Calculated properties

We ran r2SCAN meta-GGA on monoclinic VNi5 in C2/m and found that its density ρ is 8.87 g/cm³, its ΔE vs. competing phases is 53 meV per atom, its cohesive energy per atom is 4.75 eV per atom and its electronic density of states at the Fermi level N(EF) is 1.23 per eV per atom.
When umangite (Cu3Se2) is calculated with r2SCAN meta-GGA, the calculated energy gap is 0.00 eV.
We ran r2SCAN meta-GGA on the (011) surface of Ca2Pd2Cd in Immm and found that its surface energy is 0.92 J m-2.
When Al4SiO4 in Cmc21 is calculated with HSE06 hybrid DFT, the calculated smallest direct band-gap energy Eg,dir is 3.80 eV.
When Sn in Al35Ga10In3N48 is calculated with VASP (PBEsol, Makov-Payne), the depth of the (+/−) level is -0.114 eV, the effective Hubbard U of the defect is 0.318 eV and the vertical ionization energy of the defect is 1.23 eV.
We ran HSE06 hybrid DFT on monoclinic CdSb2O4 in C2/m and found that its calculated smallest direct band-gap energy Eg,dir is 3.48 eV.
When tetragonal LiReNiAl3 in P4mm is calculated with r2SCAN+rVV10, the density ρ is 6.86 g/cm³, the ΔE vs. competing phases is 159 meV per atom, the cohesive energy per atom is 4.56 eV per atom and the electronic density of states at the Fermi level N(EF) is 0.39 per eV per atom.
We ran r2SCAN+rVV10 on orthorhombic Au2IBr in Cmme and found that its density ρ is 8.43 g/cm³ and its cohesive energy per atom is 2.71 eV per atom.